First-principles data

[r²SCAN] β-N4Si3, Ti-H pair (Ti_Si–H_i), in its lowest form at each charge (remark: not checked against measurements): lowest principal value of the elastic dipole (positive if it expands the crystal) (charge -1, Fermi level at the valence band top) = 9.2 eV, middle principal value of the elastic dipole (positive if it expands the crystal) (charge -1, Fermi level at the valence band top) = 16.9 eV, highest principal value of the elastic dipole (positive if it expands the crystal) (charge -1, Fermi level at the valence band top) = 21.6 eV
[r²SCAN] wurtzite AlN [P63mc], Hf on Al's site next to Mg on Al's site, in its lowest form at each charge (remark: not checked against measurements): lowest principal value of the elastic dipole (positive if it expands the crystal) (charge -1, Fermi level at the valence band top) = 9.3 eV, middle principal value of the elastic dipole (positive if it expands the crystal) (charge -1, Fermi level at the valence band top) = 23.5 eV, highest principal value of the elastic dipole (positive if it expands the crystal) (charge -1, Fermi level at the valence band top) = 24.2 eV
[HSEsol] rutile SnO2 [P42/mnm], Ga on Sn's site next to Ta on Sn's site, in its lowest form at each charge (remark: the supercell may bias an open shell's anisotropy; not checked against measurements): lowest principal value of the elastic dipole (positive if it expands the crystal) (charge +1, Fermi level at the valence band top) = -13.8 eV, middle principal value of the elastic dipole (positive if it expands the crystal) (charge +1, Fermi level at the valence band top) = -10.3 eV, highest principal value of the elastic dipole (positive if it expands the crystal) (charge +1, Fermi level at the valence band top) = 0.4 eV
[HSE06] ZB InP, Be-Sn pair (Be_In–Sn_In), in its lowest form at each charge: lowest principal value of the elastic dipole (positive if it expands the crystal) (charge 0) = -11.1 eV, middle principal value of the elastic dipole (positive if it expands the crystal) (charge 0) = -11.0 eV, highest principal value of the elastic dipole (positive if it expands the crystal) (charge 0) = -10.6 eV
[HSEsol] α-quartz O2Si [P3221], As-Ga pair (As_Si–Ga_Si), in its lowest form at each charge (remark: the pair may not be bound; not checked against measurements): lowest principal value of the elastic dipole (positive if it expands the crystal) (charge -2, Fermi level at the valence band top) = -1.6 eV, middle principal value of the elastic dipole (positive if it expands the crystal) (charge -2, Fermi level at the valence band top) = 3.0 eV, highest principal value of the elastic dipole (positive if it expands the crystal) (charge -2, Fermi level at the valence band top) = 13.7 eV
[r²SCAN] wurtzite ZnO [P63mc], S on O's site, in its lowest form at each charge (remark: not checked against measurements): lowest principal value of the elastic dipole (positive if it expands the crystal) (charge 0) = 10.9 eV, middle principal value of the elastic dipole (positive if it expands the crystal) (charge 0) = 10.9 eV, highest principal value of the elastic dipole (positive if it expands the crystal) (charge 0) = 11.4 eV
[HSE06] α-Al2O3 [R-3c], Mg on Al's site next to a vacancy of Al, in its lowest form at each charge (remark: the pair may not be bound; the supercell may bias an open shell's anisotropy; not checked against measurements): lowest principal value of the elastic dipole (positive if it expands the crystal) (charge -2, Fermi level at the valence band top) = 10.1 eV, middle principal value of the elastic dipole (positive if it expands the crystal) (charge -2, Fermi level at the valence band top) = 17.5 eV, highest principal value of the elastic dipole (positive if it expands the crystal) (charge -2, Fermi level at the valence band top) = 21.7 eV
[DD-r2SCAN] diamond cubic Si, Zn-Zn pair (Zn_Si–Zn_Si), in its lowest form at each charge: lowest principal value of the elastic dipole (positive if it expands the crystal) (charge -2, Fermi level at the valence band top) = -5.4 eV, middle principal value of the elastic dipole (positive if it expands the crystal) (charge -2, Fermi level at the valence band top) = 8.1 eV, highest principal value of the elastic dipole (positive if it expands the crystal) (charge -2, Fermi level at the valence band top) = 8.1 eV
[r²SCAN] monoclinic HfO2 [P21/c], Ba-vacancy pair (Ba_Hf–V_O), in its lowest form at each charge (remark: the supercell may bias an open shell's anisotropy; not checked against measurements): lowest principal value of the elastic dipole (positive if it expands the crystal) (charge -1, Fermi level at the valence band top) = 7.2 eV, middle principal value of the elastic dipole (positive if it expands the crystal) (charge -1, Fermi level at the valence band top) = 17.2 eV, highest principal value of the elastic dipole (positive if it expands the crystal) (charge -1, Fermi level at the valence band top) = 23.7 eV
[r²SCAN] wurtzite GaN [P63mc], Cd-F pair (Cd_Ga–F_N), in its lowest form at each charge (remark: not checked against measurements): lowest principal value of the elastic dipole (positive if it expands the crystal) (charge -1, Fermi level at the valence band top) = 8.3 eV, middle principal value of the elastic dipole (positive if it expands the crystal) (charge -1, Fermi level at the valence band top) = 11.7 eV, highest principal value of the elastic dipole (positive if it expands the crystal) (charge -1, Fermi level at the valence band top) = 23.8 eV
[HSE06] BN [F-43m], C on N's site next to Mg on B's site, in its lowest form at each charge (remark: not checked against measurements): lowest principal value of the elastic dipole (positive if it expands the crystal) (charge -1, Fermi level at the valence band top) = 24.2 eV, middle principal value of the elastic dipole (positive if it expands the crystal) (charge -1, Fermi level at the valence band top) = 32.0 eV, highest principal value of the elastic dipole (positive if it expands the crystal) (charge -1, Fermi level at the valence band top) = 32.0 eV
[HSE06] CuAu-I ordered As2GaIn [P-4m2], S-vacancy pair (S_As–V_Ga), an ordered alloy, in its lowest form at each charge (remark: not checked against measurements): lowest principal value of the elastic dipole (positive if it expands the crystal) (charge -1, Fermi level at the valence band top) = -8.9 eV, middle principal value of the elastic dipole (positive if it expands the crystal) (charge -1, Fermi level at the valence band top) = -5.7 eV, highest principal value of the elastic dipole (positive if it expands the crystal) (charge -1, Fermi level at the valence band top) = -1.3 eV
[r²SCAN] zinc-blende GaAs [F-43m], N on As's site next to Si on Ga's site, in its lowest form at each charge (remark: the pair may not be bound): lowest principal value of the elastic dipole (positive if it expands the crystal) (charge +1, Fermi level at the valence band top) = -15.2 eV, middle principal value of the elastic dipole (positive if it expands the crystal) (charge +1, Fermi level at the valence band top) = -13.4 eV, highest principal value of the elastic dipole (positive if it expands the crystal) (charge +1, Fermi level at the valence band top) = -13.4 eV
[r²SCAN] alpha-quartz GeO2 [P3121], interstitial Ti, in the lowest form on its migration path (remark: a rival form or path lies close; not checked against measurements): lowest principal value of the elastic dipole (positive if it expands the crystal) (charge +4, Fermi level at the valence band top) = -8.8 eV, middle principal value of the elastic dipole (positive if it expands the crystal) (charge +4, Fermi level at the valence band top) = -5.4 eV, highest principal value of the elastic dipole (positive if it expands the crystal) (charge +4, Fermi level at the valence band top) = 1.0 eV
[HSE06] hexagonal La2O3 [P-3m1], Y-Y pair (Y_La–Y_La), in its lowest form at each charge (remark: the supercell may bias an open shell's anisotropy; not checked against measurements): lowest principal value of the elastic dipole (positive if it expands the crystal) (charge +1, Fermi level at the valence band top) = -11.6 eV, middle principal value of the elastic dipole (positive if it expands the crystal) (charge +1, Fermi level at the valence band top) = -7.7 eV, highest principal value of the elastic dipole (positive if it expands the crystal) (charge +1, Fermi level at the valence band top) = -5.1 eV
[DD-r2SCAN] 4H-CSi, B-Mg pair (B_C–Mg_Si), in its lowest form at each charge (remark: not checked against measurements): lowest principal value of the elastic dipole (positive if it expands the crystal) (charge -1, Fermi level at the valence band top) = 6.0 eV, middle principal value of the elastic dipole (positive if it expands the crystal) (charge -1, Fermi level at the valence band top) = 19.8 eV, highest principal value of the elastic dipole (positive if it expands the crystal) (charge -1, Fermi level at the valence band top) = 24.8 eV